Calculated properties

Formula & Space group & System & Functional & Result \\
\hline
lautite (CuAsS) & Pnma & - & PW91 & density of states within about 0.4 eV of the Fermi energy 0.104 states/eV per atom \\
PbGe$_{3}$SSe$_{2}$Te & - & freestanding sheet & HSE06@PBE & calculated bandgap 1.53 eV \\
Zn2Al5 & C2/m & under +1.5% of biaxial strain in the (001) plane ({311} on the underlying cubic axes) & PBE & unit-cell edge length a 9.590 Å; unit-cell parameter b 2.925 Å; c-axis length 8.298 Å \\
Be3La2As3P & Amm2 & - & PBE & density of states within about 0.4 eV of the Fermi energy 0.212 states/eV per atom \\